Simulation summary

Zr2CoCu (P21/m) by r²SCAN → elastic modulus c44 60.0 GPa, elastic modulus c55 21.0 GPa, elastic modulus c66 74.7 GPa, elastic modulus c15 9.6 GPa, elastic modulus c25 10.5 GPa, elastic modulus c35 -9.3 GPa
Ni9Mn2Zr (No. 123) by r²SCAN → mean ε2 over 800–2500 nm (interband only, no Drude term) 42
FeLaSi2 (No. 62) by r²SCAN → g(E_F) 0.48 per eV per atom
Fe6GaGe (P4/mmm) by r²SCAN → maximum ρλ over the transport axes 13.6 ×10⁻¹⁶ Ω m², degree of spin polarization of the current 62 %